DFT results

HSE predicts that IrAuCd<sub>2</sub>In<sub>2</sub> (P4/mmm, no. 123) has a formation energy from the elements of -0.14 eV per atom.
mBEEF predicts that BaOsN<sub>3</sub> (Pmc2<sub>1</sub>, no. 26) has a formation energy from the elements of -0.18 eV per atom.
r²SCAN predicts that Ba<sub>3</sub>La<sub>6</sub>CoCu<sub>2</sub> (P-31m, no. 162) has a formation energy from the elements of 0.07 eV per atom.
AM05 predicts that Cr<sub>6</sub>SnP (Pm-3, no. 200) (remark: doubtful: it includes the strain energy of another functional's geometry) has a formation energy from the elements of -0.04 eV per atom.
GGA-PBEsol predicts that YTaN<sub>2</sub>O (Ima2, no. 46) has a formation energy from the elements of -2.02 eV per atom.
PET-OMAD-S (machine-learned potential) predicts that Ba<sub>4</sub>N<sub>2</sub>HCl (R-3m, no. 166) has a formation energy from the elements of -0.98 eV per atom.
r²SCAN predicts that Al<sub>2</sub>PAs (R3m, no. 160) has a formation energy from the elements of -0.68 eV per atom.
GGA-PBEsol gives Mo<sub>3</sub>Co<sub>2</sub>Ni (P-6m2, no. 187) a formation energy from the elements of 0.17 eV per atom.
PET-MAD-S 1.6 (machine-learned potential) predicts that SrGeZnSb<sub>2</sub> (Cmc2<sub>1</sub>, no. 36) has a formation energy from the elements of -0.40 eV per atom.
SCAN+rVV10 predicts that MnCr<sub>6</sub>Al<sub>5</sub> (Cmmm, no. 65) (remark: doubtful: it includes the strain energy of another functional's geometry) has a formation energy from the elements of -0.10 eV per atom.
r²SCAN predicts that Rb<sub>3</sub>SbF<sub>6</sub> (R3, no. 146) has a formation energy from the elements of -2.82 eV per atom.
HSE gives CuAl<sub>4</sub>Sb<sub>4</sub>Te (Cm, no. 8) (remark: doubtful: it includes the strain energy of another functional's geometry) a formation energy from the elements of -0.23 eV per atom.